First-principles data

mBEEF predicts that In<sub>4</sub>BAs<sub>5</sub> (I-4) has a volume per atom of 24.7 Å³/atom.